Computed values

Q: What does HSE06 give for Cr substituting for Ge in Y5Ge3 (space group P6_3/mcm, No. 193) (1 in 12) (remark: doubtful: it includes the strain energy of another functional's geometry)?
A: The substitution energy E_sub is 3.5 eV.

Q: What does r2SCAN give for In substituting for Bi in La4GeBiTe2 (space group P2/m) (1 in 4)?
A: The substitution energy E_sub is 1.9 eV.

Task: estimate the PBEsol result for Sb substituting for In in wolframite-type VInO4 (space group P2/c, No. 13) (1 in 4).
Answer: substitution energy E_sub 0.9 eV

Q: What does PET-OMat-S (machine-learned potential) give for Sr substituting for Rb in BaRbBr3 (space group Pmmn, No. 59) (1 in 6)?
A: The substitution energy E_sub is 0.0 eV.

Task: estimate the r2SCAN result for C substituting for N in Ca3N (space group P6_3/mcm, No. 193) (1 in 6).
Answer: substitution energy E_sub 3.2 eV

Task: estimate the r2SCAN result for I substituting for S in kesterite SnZnCu2S4 (1 in 16).
Answer: substitution energy E_sub 1.4 eV

Q: What does SG4 give for Ge substituting for Al (next to 8 Al and 4 Mg) in Al2Mg (space group Fddd, No. 70) (1 in 16) (remark: doubtful: it includes the strain energy of another functional's geometry)?
A: The substitution energy E_sub is -0.1 eV.

Q: What does HSE06 give for Sb substituting for Sn in SnGe11 (space group Cm) (1 in 4) (remark: doubtful: it includes the strain energy of another functional's geometry)?
A: The substitution energy E_sub is 0.7 eV.

Task: estimate the MACE-MPA-0 (machine-learned potential) result for Hf substituting for Ti (next to 4 Co, 1 Ir and 9 Ti) in CoIrTi4 (space group P4/mmm, No. 123) (1 in 16).
Answer: substitution energy E_sub 0.2 eV

Task: estimate the MACE-MPA-0 (machine-learned potential) result for Ag substituting for Mg in MgZr3Ti2 (space group P4/mmm) (1 in 4).
Answer: substitution energy E_sub -0.2 eV

Task: estimate the MACE-MPA-0 (machine-learned potential) result for Cl substituting for O (site 1 of 6) in Hg2CdSeO6 (space group P-1, No. 2) (1 in 24).
Answer: substitution energy E_sub 1.1 eV

Task: estimate the r2SCAN result for Lu substituting for Y (next to 3 Bi, 2 Ga and 10 Y) in Bi3Ga3Y10 (space group P-62m, No. 189) (1 in 20).
Answer: substitution energy E_sub 0.3 eV

Task: estimate the PBEsol result for Sr substituting for La in Pt3RhLa2Si4 (space group C222, No. 21) (1 in 6).
Answer: substitution energy E_sub 1.0 eV

Task: estimate the PET-OMAD-S (machine-learned potential) result for Bi substituting for Te in cinnabar CdTe (space group P3_121, No. 152) (1 in 12).
Answer: substitution energy E_sub 1.4 eV

Q: What does r2SCAN give for Pb substituting for Si (4-fold site) in Ca2Ni4AlSi3 (space group C222) (1 in 9)?
A: The substitution energy E_sub is 1.4 eV.

Task: estimate the r2SCAN+D3(BJ)+SOC result for Ga substituting for Sn (site 2 of 2) in Sn2NbZrS8 (space group Pm, No. 6) (1 in 8) (remark: doubtful: it includes the strain energy of another functional's geometry).
Answer: substitution energy E_sub -0.4 eV

Task: estimate the HSE06 result for La substituting for Ba in InMg6Ba2 (space group C2/m, No. 12) (1 in 8).
Answer: substitution energy E_sub 0.0 eV

Q: What does r2SCAN give for substitutional Bi (site 1 of 2) in 4H-Ag (space group P6_3/mmc, No. 194) (1 in 48)?
A: The substitution energy E_sub is 0.6 eV.

Task: estimate the PBEsol result for Pb substituting for Ge in Fe3Ge (space group Pm-3m, No. 221) (1 in 8).
Answer: substitution energy E_sub 2.6 eV

Q: What does LDA give for In substituting for Al (site 2 of 2) in AlGa2As3 (space group R3, No. 146) (1 in 4) (remark: doubtful: it includes the strain energy of another functional's geometry)?
A: The substitution energy E_sub is 0.6 eV.

Q: What does r2SCAN give for Pt substituting for Zr in cubic V2ZrO7 (space group Pa-3, No. 205) (1 in 4)?
A: The substitution energy E_sub is 10.3 eV.

Q: What does LDA give for Zr substituting for Li in Li2O (space group Fm-3m, No. 225) (1 in 32) (remark: doubtful: it includes the strain energy of another functional's geometry)?
A: The substitution energy E_sub is 6.2 eV.

Task: estimate the MACE-MPA-0 (machine-learned potential) result for Ru substituting for Ir (site 1 of 2) in Co3Ir3WNb (space group Amm2, No. 38) (1 in 12).
Answer: substitution energy E_sub 0.4 eV

Q: What does PBEsol give for Pd substituting for Rh (site 2 of 5) in Rh14FeMo (space group P4/mmm, No. 123) (1 in 28)?
A: The substitution energy E_sub is 0.0 eV.